[r²SCAN+rVV10] C₄H₃Br₃N₂ (P1̄): mean C Bader volume = 8.4 Å3, mean H Bader volume = 6.4 Å3, mean N Bader volume = 13.3 Å3, mean Br Bader volume = 34.5 Å3